Simulation summary

fcc Ir Σ3(112)[1-10] symmetric tilt GB with Ru solute, substitutional at Ir site, 5.52 solute atoms/nm² by PBEsol + Landauer transport (remark: the same calculation in r2SCAN missed its lab check on pure metals' clean boundaries; the solute hardly binds there; the solute's site lies off the boundary plane; may not be converged) → solute-induced increase in specific grain boundary resistance 0.047 fΩ m², AR 0.610 fΩ m², R̄ 55.1 %, Landauer conductance divided by cross-sectional area 0.9039 ×10¹⁵ S/m²
B-doped Σ3 (110) twist grain boundary of bcc W, interstitial occupancy, solute areal density of 4.69×10¹⁴ cm⁻² by PBEsol with spin–orbit coupling + Landauer transport (remark: the same calculation in r2SCAN missed its lab check on pure metals' clean boundaries; the functionals differ widely on the added resistance; may not be converged) → solute-induced increase in specific grain boundary resistance 0.22 fΩ m², AR 1.86 fΩ m², R̄ 58.3 %, Landauer conductance divided by cross-sectional area 0.3131 ×10¹⁵ S/m²